First-principles data

At the rev-vdW-DF2 level, the reaction TiCpCl3* + AlI2* → TiCpCl2* + AlClI2* on Al-terminated γ-TiAl(110) (remark: the saddle is only one stage's, and another may be higher; DFT didn't follow the whole path; further bonds break past the saddle) shows a Ti-Cl bond length in the transition state (breaking bond) of 4.08 Å, a transition-state Cl–Al distance for the bond being formed of 2.18 Å, an absolute value of the transition-state imaginary frequency, frozen slab of 18 cm⁻¹, a net Bader charge of the adsorbate at the transition state of -1.68 e and a zero-point energy contribution to the forward activation barrier of -0.01 eV.